{"formula": "AgPtTaZn", "sg": "I-4m2", "xc": "DFT (r2SCAN)", "heat of formation [eV/atom]": -0.2}